First-principles data

According to LAK on r2SCAN geometries, a Ga atom (neighbours O at 1.91, 1.93, 2.05, 2.10 and 2.12 Å; H at 1.76 Å; nearest metal Ga at 2.99 Å; 1.76 Å from the defect) at an O vacancy holding one H (charge -1; as H on metal; the missing O was bonded to 2 In and 1 Ga; nearest metals Zn at 1.5 Å, In at 1.9 Å, Zn at 2.1 Å, Zn at 2.6 Å and Ga at 3.0 Å) in amorphous InGaZnO4 (cooled at 270 K/ps) (remark: such values missed their lab check; a learned potential made the glass; metals trap two of the electrons, and in HSE06 such forms are almost never as stable as charge +1; includes a lasting rearrangement of the glass) has a C_Q(⁷¹Ga) of 17.4 MHz and an asymmetry parameter η of the electric field gradient tensor of 0.53.